At the HSE06 on r²SCAN geometries level, an O atom (bonded to 3 In and 1 Ga; 3.34 Å from the defect) at an O vacancy (charge +2; the missing O was bonded to 1 In, 2 Ga and 1 Zn; nearest metals Ga at 2.3 Å, In at 2.4 Å, Ga at 2.5 Å, Ga at 2.8 Å and Zn at 2.9 Å) in amorphous InGaZnO4 (remark: such values missed their lab check; a learned potential made the glass) shows a NQCC C_Q for ¹⁷O of 2.48 MHz.